[r²SCAN+rVV10] F-43m GaP(110) on Fm-3m NaF(100), fit 2: work per unit area to separate the interface into two free surfaces = 0.261 J/m^2, shortest interatomic distance across the interface = 1.94 Å, interfacial dipole = 0.933 eV
[r²SCAN+rVV10] Tl (0001) on a hexagonal MoTe2 (0001) substrate (remark: this method failed a lab check: work of separation): work per unit area to separate the interface into two free surfaces = 0.545 J/m^2
[r²SCAN+rVV10] Li2Se (110) on a CuInSe2 (110) substrate: work per unit area to separate the interface into two free surfaces = 0.990 J/m^2, shortest interatomic distance across the interface = 2.45 Å, interfacial dipole = -0.920 eV
[r²SCAN+rVV10] P21/m HfTe3(001) on R-3m CdCl2(0001) (remark: this method failed a lab check: work of separation): work per unit area to separate the interface into two free surfaces = 0.212 J/m^2